DFT-r2SCAN gives HfGaGe in Cmcm a net magnetic moment of 0.00 μB/atom.